Computed values

Q: What does r2SCAN+U give for NiPrF6 in P-1?
A: The crystallographic density Dx is 5.72 g/cm^3 and the E_hull (compound itself excluded from the hull) is 46 meV atom⁻¹.